Simulation summary

r2SCAN predicts that double perovskite InBa2SbO6 has a κ_L along a at 300 K (BTE, r2SCAN) of 5.17 W m⁻¹ K⁻¹, a b-axis κ_l at T = 300 K obtained by solving the BTE with the r²SCAN functional of 5.17 W m⁻¹ K⁻¹, a c-axis κ_lat at 300 K from first-principles Boltzmann transport (r²SCAN) of 5.17 W m⁻¹ K⁻¹, a MFP below which phonons contribute 50% of κ_lat at 300 K (r²SCAN, BTE) of 9.2 nm, an isotropic average of the lattice thermal conductivity tensor at 300 K without isotopic disorder (phonon Boltzmann equation, r2SCAN meta-GGA) of 5.18 W m⁻¹ K⁻¹ and a r2SCAN BTE 4ph share of heat-carrying phonon scattering at T = 300 K of 18.6 %.
r2SCAN gives hexagonal MoMgN2 (P63/mmc, hexagonal) a κ_L along a at 300 K (BTE, r2SCAN) of 67.26 W m⁻¹ K⁻¹, a b-axis κ_l at T = 300 K obtained by solving the BTE with the r²SCAN functional of 67.26 W m⁻¹ K⁻¹, a c-axis κ_lat at 300 K from first-principles Boltzmann transport (r²SCAN) of 30.53 W m⁻¹ K⁻¹, a MFP below which phonons contribute 50% of κ_lat at 300 K (r²SCAN, BTE) of 84.3 nm, an isotropic average of the lattice thermal conductivity tensor at 300 K without isotopic disorder (phonon Boltzmann equation, r2SCAN meta-GGA) of 67.18 W m⁻¹ K⁻¹ and a r2SCAN BTE 4ph share of heat-carrying phonon scattering at T = 300 K of 1.7 %.
r2SCAN gives Mg3Hg2Se5 (I-4m2) a κ_L along a at 300 K (BTE, r2SCAN) of 1.39 W m⁻¹ K⁻¹, a b-axis κ_l at T = 300 K obtained by solving the BTE with the r²SCAN functional of 1.39 W m⁻¹ K⁻¹, a c-axis κ_lat at 300 K from first-principles Boltzmann transport (r²SCAN) of 0.34 W m⁻¹ K⁻¹, a MFP below which phonons contribute 50% of κ_lat at 300 K (r²SCAN, BTE) of 7.1 nm, an isotropic average of the lattice thermal conductivity tensor at 300 K without isotopic disorder (phonon Boltzmann equation, r2SCAN meta-GGA) of 1.07 W m⁻¹ K⁻¹ and a r2SCAN BTE 4ph share of heat-carrying phonon scattering at T = 300 K of 33.4 %.
r2SCAN gives orthorhombic barium digermanate (Cmce, orthorhombic) a κ_L along a at 300 K (BTE, r2SCAN) of 6.70 W m⁻¹ K⁻¹, a b-axis κ_l at T = 300 K obtained by solving the BTE with the r²SCAN functional of 5.21 W m⁻¹ K⁻¹, a c-axis κ_lat at 300 K from first-principles Boltzmann transport (r²SCAN) of 2.49 W m⁻¹ K⁻¹, a MFP below which phonons contribute 50% of κ_lat at 300 K (r²SCAN, BTE) of 40.1 nm, an isotropic average of the lattice thermal conductivity tensor at 300 K without isotopic disorder (phonon Boltzmann equation, r2SCAN meta-GGA) of 4.84 W m⁻¹ K⁻¹ and a r2SCAN BTE 4ph share of heat-carrying phonon scattering at T = 300 K of 4.4 %.
r2SCAN predicts that tetragonal ordered ZnTe0.2Se0.8 (I-4m2, tetragonal) has a κ_L along a at 300 K (BTE, r2SCAN) of 12.89 W m⁻¹ K⁻¹, a b-axis κ_l at T = 300 K obtained by solving the BTE with the r²SCAN functional of 12.89 W m⁻¹ K⁻¹, a c-axis κ_lat at 300 K from first-principles Boltzmann transport (r²SCAN) of 8.62 W m⁻¹ K⁻¹, a MFP below which phonons contribute 50% of κ_lat at 300 K (r²SCAN, BTE) of 112.0 nm, an isotropic average of the lattice thermal conductivity tensor at 300 K without isotopic disorder (phonon Boltzmann equation, r2SCAN meta-GGA) of 11.96 W m⁻¹ K⁻¹ and a r2SCAN BTE 4ph share of heat-carrying phonon scattering at T = 300 K of 15.9 %.
r2SCAN gives scheelite-type calcium tungstate a κ_L along a at 300 K (BTE, r2SCAN) of 2.92 W m⁻¹ K⁻¹, a b-axis κ_l at T = 300 K obtained by solving the BTE with the r²SCAN functional of 2.92 W m⁻¹ K⁻¹, a c-axis κ_lat at 300 K from first-principles Boltzmann transport (r²SCAN) of 2.64 W m⁻¹ K⁻¹, a MFP below which phonons contribute 50% of κ_lat at 300 K (r²SCAN, BTE) of 10.8 nm, an isotropic average of the lattice thermal conductivity tensor at 300 K without isotopic disorder (phonon Boltzmann equation, r2SCAN meta-GGA) of 2.84 W m⁻¹ K⁻¹ and a r2SCAN BTE 4ph share of heat-carrying phonon scattering at T = 300 K of 5.3 %. Experiment gives CaWO4 (I41/a) a thermal conductivity of 4.6 W/(m K) (single crystal).
r2SCAN gives trigonal STGS (P321, trigonal) a κ_L along a at 300 K (BTE, r2SCAN) of 1.44 W m⁻¹ K⁻¹, a b-axis κ_l at T = 300 K obtained by solving the BTE with the r²SCAN functional of 1.44 W m⁻¹ K⁻¹, a c-axis κ_lat at 300 K from first-principles Boltzmann transport (r²SCAN) of 2.39 W m⁻¹ K⁻¹, a MFP below which phonons contribute 50% of κ_lat at 300 K (r²SCAN, BTE) of 13.5 nm, an isotropic average of the lattice thermal conductivity tensor at 300 K without isotopic disorder (phonon Boltzmann equation, r2SCAN meta-GGA) of 1.77 W m⁻¹ K⁻¹ and a r2SCAN BTE 4ph share of heat-carrying phonon scattering at T = 300 K of 12.1 %.
r2SCAN+rVV10 predicts that rhombohedral ordered CdTe0.8S0.2 (R3m, rhombohedral) has a κ_L along a at 300 K (BTE, r2SCAN) of 3.27 W m⁻¹ K⁻¹, a b-axis κ_l at T = 300 K obtained by solving the BTE with the r²SCAN functional of 3.27 W m⁻¹ K⁻¹, a c-axis κ_lat at 300 K from first-principles Boltzmann transport (r²SCAN) of 2.62 W m⁻¹ K⁻¹, a MFP below which phonons contribute 50% of κ_lat at 300 K (r²SCAN, BTE) of 101.0 nm, an isotropic average of the lattice thermal conductivity tensor at 300 K without isotopic disorder (phonon Boltzmann equation, r2SCAN meta-GGA) of 3.08 W m⁻¹ K⁻¹ and a r2SCAN BTE 4ph share of heat-carrying phonon scattering at T = 300 K of 33.6 %.
r2SCAN predicts that zinc-blende GaAs (F-43m) has a κ_L along a at 300 K (BTE, r2SCAN) of 44.28 W m⁻¹ K⁻¹, a b-axis κ_l at T = 300 K obtained by solving the BTE with the r²SCAN functional of 44.28 W m⁻¹ K⁻¹, a c-axis κ_lat at 300 K from first-principles Boltzmann transport (r²SCAN) of 44.28 W m⁻¹ K⁻¹, a MFP below which phonons contribute 50% of κ_lat at 300 K (r²SCAN, BTE) of 180.8 nm, an isotropic average of the lattice thermal conductivity tensor at 300 K without isotopic disorder (phonon Boltzmann equation, r2SCAN meta-GGA) of 45.32 W m⁻¹ K⁻¹ and a r2SCAN BTE 4ph share of heat-carrying phonon scattering at T = 300 K of 10.3 %. As measured, it has a thermal conductivity of 46 W/(m K) (typical value) and a thermal conductivity of 0.45 W/(cm K) (zincblende).
r2SCAN+rVV10 predicts that cubic RhSbSe (P213, cubic) has a κ_L along a at 300 K (BTE, r2SCAN) of 18.15 W m⁻¹ K⁻¹, a b-axis κ_l at T = 300 K obtained by solving the BTE with the r²SCAN functional of 18.15 W m⁻¹ K⁻¹, a c-axis κ_lat at 300 K from first-principles Boltzmann transport (r²SCAN) of 18.15 W m⁻¹ K⁻¹, a MFP below which phonons contribute 50% of κ_lat at 300 K (r²SCAN, BTE) of 99.9 nm, an isotropic average of the lattice thermal conductivity tensor at 300 K without isotopic disorder (phonon Boltzmann equation, r2SCAN meta-GGA) of 19.12 W m⁻¹ K⁻¹ and a r2SCAN BTE 4ph share of heat-carrying phonon scattering at T = 300 K of 3.6 %.
r2SCAN gives chalcopyrite-type BeSiP2 a κ_L along a at 300 K (BTE, r2SCAN) of 123.86 W m⁻¹ K⁻¹, a b-axis κ_l at T = 300 K obtained by solving the BTE with the r²SCAN functional of 123.86 W m⁻¹ K⁻¹, a c-axis κ_lat at 300 K from first-principles Boltzmann transport (r²SCAN) of 131.07 W m⁻¹ K⁻¹, a MFP below which phonons contribute 50% of κ_lat at 300 K (r²SCAN, BTE) of 633.4 nm, an isotropic average of the lattice thermal conductivity tensor at 300 K without isotopic disorder (phonon Boltzmann equation, r2SCAN meta-GGA) of 128.56 W m⁻¹ K⁻¹ and a r2SCAN BTE 4ph share of heat-carrying phonon scattering at T = 300 K of 5.2 %.
r2SCAN+rVV10 predicts that orthorhombic ordered Mg0.5Hg0.5Se (Pmn21, orthorhombic) has a κ_L along a at 300 K (BTE, r2SCAN) of 1.06 W m⁻¹ K⁻¹, a b-axis κ_l at T = 300 K obtained by solving the BTE with the r²SCAN functional of 0.43 W m⁻¹ K⁻¹, a c-axis κ_lat at 300 K from first-principles Boltzmann transport (r²SCAN) of 0.71 W m⁻¹ K⁻¹, a MFP below which phonons contribute 50% of κ_lat at 300 K (r²SCAN, BTE) of 6.9 nm, an isotropic average of the lattice thermal conductivity tensor at 300 K without isotopic disorder (phonon Boltzmann equation, r2SCAN meta-GGA) of 0.75 W m⁻¹ K⁻¹ and a r2SCAN BTE 4ph share of heat-carrying phonon scattering at T = 300 K of 37.0 %.
r2SCAN predicts that monoclinic Ga2Si2O7 (P21/c, monoclinic) has a κ_L along a at 300 K (BTE, r2SCAN) of 10.70 W m⁻¹ K⁻¹, a b-axis κ_l at T = 300 K obtained by solving the BTE with the r²SCAN functional of 10.48 W m⁻¹ K⁻¹, a c-axis κ_lat at 300 K from first-principles Boltzmann transport (r²SCAN) of 9.00 W m⁻¹ K⁻¹, a MFP below which phonons contribute 50% of κ_lat at 300 K (r²SCAN, BTE) of 76.8 nm, an isotropic average of the lattice thermal conductivity tensor at 300 K without isotopic disorder (phonon Boltzmann equation, r2SCAN meta-GGA) of 10.27 W m⁻¹ K⁻¹ and a r2SCAN BTE 4ph share of heat-carrying phonon scattering at T = 300 K of 6.3 %.
r2SCAN predicts that monoclinic UBa2O5 (C2/c, monoclinic) has a κ_L along a at 300 K (BTE, r2SCAN) of 3.36 W m⁻¹ K⁻¹, a b-axis κ_l at T = 300 K obtained by solving the BTE with the r²SCAN functional of 3.46 W m⁻¹ K⁻¹, a c-axis κ_lat at 300 K from first-principles Boltzmann transport (r²SCAN) of 4.09 W m⁻¹ K⁻¹, a MFP below which phonons contribute 50% of κ_lat at 300 K (r²SCAN, BTE) of 30.4 nm, an isotropic average of the lattice thermal conductivity tensor at 300 K without isotopic disorder (phonon Boltzmann equation, r2SCAN meta-GGA) of 3.61 W m⁻¹ K⁻¹ and a r2SCAN BTE 4ph share of heat-carrying phonon scattering at T = 300 K of 5.2 %.
r2SCAN+rVV10 gives orthorhombic MgCaBaP2 (Cmc21, orthorhombic) a κ_L along a at 300 K (BTE, r2SCAN) of 3.81 W m⁻¹ K⁻¹, a b-axis κ_l at T = 300 K obtained by solving the BTE with the r²SCAN functional of 2.15 W m⁻¹ K⁻¹, a c-axis κ_lat at 300 K from first-principles Boltzmann transport (r²SCAN) of 2.72 W m⁻¹ K⁻¹, a MFP below which phonons contribute 50% of κ_lat at 300 K (r²SCAN, BTE) of 35.0 nm, an isotropic average of the lattice thermal conductivity tensor at 300 K without isotopic disorder (phonon Boltzmann equation, r2SCAN meta-GGA) of 2.93 W m⁻¹ K⁻¹ and a r2SCAN BTE 4ph share of heat-carrying phonon scattering at T = 300 K of 6.3 %.
r2SCAN+rVV10 gives tetragonal ordered Mg0.5Hg0.25Cd0.25Se (I-42m, tetragonal) a κ_L along a at 300 K (BTE, r2SCAN) of 2.21 W m⁻¹ K⁻¹, a b-axis κ_l at T = 300 K obtained by solving the BTE with the r²SCAN functional of 2.21 W m⁻¹ K⁻¹, a c-axis κ_lat at 300 K from first-principles Boltzmann transport (r²SCAN) of 1.28 W m⁻¹ K⁻¹, a MFP below which phonons contribute 50% of κ_lat at 300 K (r²SCAN, BTE) of 14.8 nm, an isotropic average of the lattice thermal conductivity tensor at 300 K without isotopic disorder (phonon Boltzmann equation, r2SCAN meta-GGA) of 1.93 W m⁻¹ K⁻¹ and a r2SCAN BTE 4ph share of heat-carrying phonon scattering at T = 300 K of 27.1 %.
r2SCAN gives tetragonal GaMg2AgS4 (I-42m, tetragonal) a κ_L along a at 300 K (BTE, r2SCAN) of 3.57 W m⁻¹ K⁻¹, a b-axis κ_l at T = 300 K obtained by solving the BTE with the r²SCAN functional of 3.57 W m⁻¹ K⁻¹, a c-axis κ_lat at 300 K from first-principles Boltzmann transport (r²SCAN) of 2.99 W m⁻¹ K⁻¹, a MFP below which phonons contribute 50% of κ_lat at 300 K (r²SCAN, BTE) of 39.6 nm, an isotropic average of the lattice thermal conductivity tensor at 300 K without isotopic disorder (phonon Boltzmann equation, r2SCAN meta-GGA) of 3.42 W m⁻¹ K⁻¹ and a r2SCAN BTE 4ph share of heat-carrying phonon scattering at T = 300 K of 22.2 %.
r2SCAN gives triclinic ordered Hf0.875Ti0.125O2 (P1, triclinic) a κ_L along a at 300 K (BTE, r2SCAN) of 4.86 W m⁻¹ K⁻¹, a b-axis κ_l at T = 300 K obtained by solving the BTE with the r²SCAN functional of 4.98 W m⁻¹ K⁻¹, a c-axis κ_lat at 300 K from first-principles Boltzmann transport (r²SCAN) of 4.35 W m⁻¹ K⁻¹, a MFP below which phonons contribute 50% of κ_lat at 300 K (r²SCAN, BTE) of 37.8 nm, an isotropic average of the lattice thermal conductivity tensor at 300 K without isotopic disorder (phonon Boltzmann equation, r2SCAN meta-GGA) of 4.65 W m⁻¹ K⁻¹ and a r2SCAN BTE 4ph share of heat-carrying phonon scattering at T = 300 K of 7.0 %.
r2SCAN+rVV10 gives tetragonal BiAl2P (I-42d, tetragonal) a κ_L along a at 300 K (BTE, r2SCAN) of 24.12 W m⁻¹ K⁻¹, a b-axis κ_l at T = 300 K obtained by solving the BTE with the r²SCAN functional of 24.12 W m⁻¹ K⁻¹, a c-axis κ_lat at 300 K from first-principles Boltzmann transport (r²SCAN) of 20.39 W m⁻¹ K⁻¹, a MFP below which phonons contribute 50% of κ_lat at 300 K (r²SCAN, BTE) of 743.7 nm, an isotropic average of the lattice thermal conductivity tensor at 300 K without isotopic disorder (phonon Boltzmann equation, r2SCAN meta-GGA) of 22.88 W m⁻¹ K⁻¹ and a r2SCAN BTE 4ph share of heat-carrying phonon scattering at T = 300 K of 9.4 %.
r2SCAN+rVV10 gives rhombohedral thorium(IV) nitride (R-3m, rhombohedral) a κ_L along a at 300 K (BTE, r2SCAN) of 6.92 W m⁻¹ K⁻¹, a b-axis κ_l at T = 300 K obtained by solving the BTE with the r²SCAN functional of 6.92 W m⁻¹ K⁻¹, a c-axis κ_lat at 300 K from first-principles Boltzmann transport (r²SCAN) of 5.27 W m⁻¹ K⁻¹, a MFP below which phonons contribute 50% of κ_lat at 300 K (r²SCAN, BTE) of 30.9 nm, an isotropic average of the lattice thermal conductivity tensor at 300 K without isotopic disorder (phonon Boltzmann equation, r2SCAN meta-GGA) of 6.37 W m⁻¹ K⁻¹ and a r2SCAN BTE 4ph share of heat-carrying phonon scattering at T = 300 K of 8.3 %.
r2SCAN+rVV10 gives tetragonal ZnSiBi2 (I-42d, tetragonal) (remark: without scattering by electrons; metallic, and in good metals electrons carry most of the heat; the lattice part leaves out scattering by electrons, so may be too high) a κ_L along a at 300 K (BTE, r2SCAN) of 8.81 W m⁻¹ K⁻¹, a b-axis κ_l at T = 300 K obtained by solving the BTE with the r²SCAN functional of 8.81 W m⁻¹ K⁻¹, a c-axis κ_lat at 300 K from first-principles Boltzmann transport (r²SCAN) of 8.23 W m⁻¹ K⁻¹, an isotropic average of the lattice thermal conductivity tensor at 300 K without isotopic disorder (phonon Boltzmann equation, r2SCAN meta-GGA) of 8.72 W m⁻¹ K⁻¹ and a κ_L along the highest-κ direction at 300 K (r2SCAN, BTE) of 8.81 W m⁻¹ K⁻¹.
r2SCAN+rVV10 predicts that orthorhombic PtK2Se2 (Immm, orthorhombic) has a κ_L along a at 300 K (BTE, r2SCAN) of 6.17 W m⁻¹ K⁻¹, a b-axis κ_l at T = 300 K obtained by solving the BTE with the r²SCAN functional of 1.68 W m⁻¹ K⁻¹, a c-axis κ_lat at 300 K from first-principles Boltzmann transport (r²SCAN) of 1.73 W m⁻¹ K⁻¹, a MFP below which phonons contribute 50% of κ_lat at 300 K (r²SCAN, BTE) of 25.6 nm, an isotropic average of the lattice thermal conductivity tensor at 300 K without isotopic disorder (phonon Boltzmann equation, r2SCAN meta-GGA) of 3.22 W m⁻¹ K⁻¹ and a r2SCAN BTE 4ph share of heat-carrying phonon scattering at T = 300 K of 10.4 %.
r2SCAN predicts that CuHgInTe3 (Cm) (remark: without scattering by electrons) has a κ_L along a at 300 K (BTE, r2SCAN) of 1.59 W m⁻¹ K⁻¹, a b-axis κ_l at T = 300 K obtained by solving the BTE with the r²SCAN functional of 1.94 W m⁻¹ K⁻¹, a c-axis κ_lat at 300 K from first-principles Boltzmann transport (r²SCAN) of 1.55 W m⁻¹ K⁻¹, an isotropic average of the lattice thermal conductivity tensor at 300 K without isotopic disorder (phonon Boltzmann equation, r2SCAN meta-GGA) of 1.66 W m⁻¹ K⁻¹ and a κ_L along the highest-κ direction at 300 K (r2SCAN, BTE) of 1.94 W m⁻¹ K⁻¹.
r2SCAN predicts that orthorhombic GaMg2SbN4 (Pmn21, orthorhombic) has a κ_L along a at 300 K (BTE, r2SCAN) of 76.09 W m⁻¹ K⁻¹, a b-axis κ_l at T = 300 K obtained by solving the BTE with the r²SCAN functional of 48.28 W m⁻¹ K⁻¹, a c-axis κ_lat at 300 K from first-principles Boltzmann transport (r²SCAN) of 62.18 W m⁻¹ K⁻¹, a MFP below which phonons contribute 50% of κ_lat at 300 K (r²SCAN, BTE) of 333.8 nm, an isotropic average of the lattice thermal conductivity tensor at 300 K without isotopic disorder (phonon Boltzmann equation, r2SCAN meta-GGA) of 65.31 W m⁻¹ K⁻¹ and a r2SCAN BTE 4ph share of heat-carrying phonon scattering at T = 300 K of 2.6 %.
r2SCAN gives SrCaGe (Pnma) a κ_L along a at 300 K (BTE, r2SCAN) of 1.71 W m⁻¹ K⁻¹, a b-axis κ_l at T = 300 K obtained by solving the BTE with the r²SCAN functional of 1.90 W m⁻¹ K⁻¹, a c-axis κ_lat at 300 K from first-principles Boltzmann transport (r²SCAN) of 1.89 W m⁻¹ K⁻¹, a MFP below which phonons contribute 50% of κ_lat at 300 K (r²SCAN, BTE) of 17.8 nm, an isotropic average of the lattice thermal conductivity tensor at 300 K without isotopic disorder (phonon Boltzmann equation, r2SCAN meta-GGA) of 1.86 W m⁻¹ K⁻¹ and a r2SCAN BTE 4ph share of heat-carrying phonon scattering at T = 300 K of 10.0 %.
r2SCAN predicts that tetragonal ordered ZnSn0.5Si0.5As2 (I-4, tetragonal) has a κ_L along a at 300 K (BTE, r2SCAN) of 15.14 W m⁻¹ K⁻¹, a b-axis κ_l at T = 300 K obtained by solving the BTE with the r²SCAN functional of 15.14 W m⁻¹ K⁻¹, a c-axis κ_lat at 300 K from first-principles Boltzmann transport (r²SCAN) of 14.70 W m⁻¹ K⁻¹, a MFP below which phonons contribute 50% of κ_lat at 300 K (r²SCAN, BTE) of 217.6 nm, an isotropic average of the lattice thermal conductivity tensor at 300 K without isotopic disorder (phonon Boltzmann equation, r2SCAN meta-GGA) of 15.49 W m⁻¹ K⁻¹ and a r2SCAN BTE 4ph share of heat-carrying phonon scattering at T = 300 K of 8.7 %.
r2SCAN gives rhombohedral Lu4Ca3O9 (R3, rhombohedral) a κ_L along a at 300 K (BTE, r2SCAN) of 3.18 W m⁻¹ K⁻¹, a b-axis κ_l at T = 300 K obtained by solving the BTE with the r²SCAN functional of 3.18 W m⁻¹ K⁻¹, a c-axis κ_lat at 300 K from first-principles Boltzmann transport (r²SCAN) of 3.76 W m⁻¹ K⁻¹, a MFP below which phonons contribute 50% of κ_lat at 300 K (r²SCAN, BTE) of 53.7 nm, an isotropic average of the lattice thermal conductivity tensor at 300 K without isotopic disorder (phonon Boltzmann equation, r2SCAN meta-GGA) of 3.37 W m⁻¹ K⁻¹ and a r2SCAN BTE 4ph share of heat-carrying phonon scattering at T = 300 K of 9.6 %.
r2SCAN gives SnSi2O6 (C2/c) a κ_L along a at 300 K (BTE, r2SCAN) of 10.98 W m⁻¹ K⁻¹, a b-axis κ_l at T = 300 K obtained by solving the BTE with the r²SCAN functional of 12.11 W m⁻¹ K⁻¹, a c-axis κ_lat at 300 K from first-principles Boltzmann transport (r²SCAN) of 16.28 W m⁻¹ K⁻¹, a MFP below which phonons contribute 50% of κ_lat at 300 K (r²SCAN, BTE) of 77.2 nm, an isotropic average of the lattice thermal conductivity tensor at 300 K without isotopic disorder (phonon Boltzmann equation, r2SCAN meta-GGA) of 12.94 W m⁻¹ K⁻¹ and a r2SCAN BTE 4ph share of heat-carrying phonon scattering at T = 300 K of 8.8 %.
r2SCAN predicts that monoclinic TaCuO3 (C2/m, monoclinic) has a κ_L along a at 300 K (BTE, r2SCAN) of 3.45 W m⁻¹ K⁻¹, a b-axis κ_l at T = 300 K obtained by solving the BTE with the r²SCAN functional of 2.52 W m⁻¹ K⁻¹, a c-axis κ_lat at 300 K from first-principles Boltzmann transport (r²SCAN) of 3.29 W m⁻¹ K⁻¹, a MFP below which phonons contribute 50% of κ_lat at 300 K (r²SCAN, BTE) of 44.0 nm, an isotropic average of the lattice thermal conductivity tensor at 300 K without isotopic disorder (phonon Boltzmann equation, r2SCAN meta-GGA) of 3.09 W m⁻¹ K⁻¹ and a r2SCAN BTE 4ph share of heat-carrying phonon scattering at T = 300 K of 17.3 %.
r2SCAN gives OII-hafnium oxide a κ_L along a at 300 K (BTE, r2SCAN) of 7.97 W m⁻¹ K⁻¹, a b-axis κ_l at T = 300 K obtained by solving the BTE with the r²SCAN functional of 8.72 W m⁻¹ K⁻¹, a c-axis κ_lat at 300 K from first-principles Boltzmann transport (r²SCAN) of 6.24 W m⁻¹ K⁻¹, a MFP below which phonons contribute 50% of κ_lat at 300 K (r²SCAN, BTE) of 10.3 nm, an isotropic average of the lattice thermal conductivity tensor at 300 K without isotopic disorder (phonon Boltzmann equation, r2SCAN meta-GGA) of 7.67 W m⁻¹ K⁻¹ and a r2SCAN BTE 4ph share of heat-carrying phonon scattering at T = 300 K of 10.0 %. Experimentally, HfO2 (phase not stated) has a thermal conductivity of 1.73 W/(m K) (ceramic) and a thermal conductivity of 1.7 W/(m K).
r2SCAN predicts that monoclinic magnesium metaborate (C2/c, monoclinic) has a κ_L along a at 300 K (BTE, r2SCAN) of 15.89 W m⁻¹ K⁻¹, a b-axis κ_l at T = 300 K obtained by solving the BTE with the r²SCAN functional of 19.68 W m⁻¹ K⁻¹, a c-axis κ_lat at 300 K from first-principles Boltzmann transport (r²SCAN) of 30.26 W m⁻¹ K⁻¹, a MFP below which phonons contribute 50% of κ_lat at 300 K (r²SCAN, BTE) of 33.8 nm, an isotropic average of the lattice thermal conductivity tensor at 300 K without isotopic disorder (phonon Boltzmann equation, r2SCAN meta-GGA) of 21.62 W m⁻¹ K⁻¹ and a r2SCAN BTE 4ph share of heat-carrying phonon scattering at T = 300 K of 7.0 %.
r2SCAN gives Ag2AlBSe4 (I-4) a κ_L along a at 300 K (BTE, r2SCAN) of 0.79 W m⁻¹ K⁻¹, a b-axis κ_l at T = 300 K obtained by solving the BTE with the r²SCAN functional of 0.79 W m⁻¹ K⁻¹, a c-axis κ_lat at 300 K from first-principles Boltzmann transport (r²SCAN) of 0.60 W m⁻¹ K⁻¹, a MFP below which phonons contribute 50% of κ_lat at 300 K (r²SCAN, BTE) of 4.3 nm, an isotropic average of the lattice thermal conductivity tensor at 300 K without isotopic disorder (phonon Boltzmann equation, r2SCAN meta-GGA) of 0.74 W m⁻¹ K⁻¹ and a r2SCAN BTE 4ph share of heat-carrying phonon scattering at T = 300 K of 26.0 %.